Computed values

Crystal  Space group  Case  Functional  Remark  Result
B20 NiSi  P213  Ga substituting for Si, 6.25% Ga  GGA-PBEsol  -  DOS within ~0.4 eV of E_F 0.341 states/eV per atom
Hg₃Zn₂Te₅  C2  (100) facet, 10.0 Å film  HSE06  -  conduction band minimum below the vacuum level 3.8 eV
Li₂PdI₆  -  sheet  r2SCAN+rVV10  -  conduction band minimum below the vacuum level 5.5 eV
Zr₃Ni₄Sb₂As₂  Fmm2  neutral interstitial lithium, 33-atom cell, from the pure elements  r²SCAN  -  energy of formation -1.1 eV
BeAg₂SnS₄  I4̄2m  gallium dopant on a tin site, 1 in 4  HSE06  doubtful: it includes the strain energy of another functional's geometry  substitution energy 0.1 eV
Y2Pt6P  C2/m  -  optB88-vdW  -  DOS within ~0.4 eV of E_F 0.382 states/eV per atom
MnCoAl₂  Fm3̄m  neutral vacant cobalt site, 32-atom cell  r²SCAN  -  DOS within ~0.4 eV of E_F 0.569 states/eV per atom; electron spin polarization in an energy window around E_F -44.15 %; net spin magnetisation per cell 34.76 μ_B; largest on-site spin moment 3.530 μ_B
sodium hydrosulfide  R3m  tellurium dopant on a sulfur site, 1 in 12  PET-OMat-S (machine-learned potential)  -  substitution energy 1.2 eV
Rh₂Ge  Pnma  (100) facet, 10.8 Å film  r²SCAN  -  DOS within ~0.2 eV of E_F 0.811 states/eV per atom
Ca₃NiGa₃  P1̄  iron dopant on a nickel site, 1 in 4  BLYP  doubtful: it includes the strain energy of another functional's geometry  substitution energy 1.1 eV
Ag₃PSe₄  Pmn2₁  nickel dopant on a phosphorus site, 1 in 4  r²SCAN  -  substitution energy 1.2 eV
ZrTiSn₂Se₈  P3m1  neutral vacant selenium site (site 8 of 8), 48-atom cell, from the pure elements  BEEF-vdW  doubtful: it includes the strain energy of another functional's geometry  energy of formation 3.0 eV
CdGa₂GeN₄  I4̄2m  -  HSE06  -  mean atomic volume 12 Å³ per atom
HfCo2Ga  Fm-3m  neutral Hf vacancy, 32-atom cell  SOGGA11  doubtful  DOS within ~0.4 eV of E_F 0.779 states/eV per atom; electron spin polarization in an energy window around E_F 11.78 %; net spin magnetisation per cell 3.714 μ_B; largest on-site spin moment 0.302 μ_B
tetragonal zircon bismuth vanadate  I4₁/amd  tungsten dopant on a vanadium site, 12.5% W  HSE06  -  calculated energy gap between occupied and unoccupied states 2.102 eV; net spin magnetisation per cell 1 μ_B; largest on-site spin moment 0.770 μ_B
MgLa₂Al  Fm3̄m  (110) facet, 5.4 Å film  SevenNet-l3i5 (machine-learned potential)  -  specific surface energy 0.5 J/m^2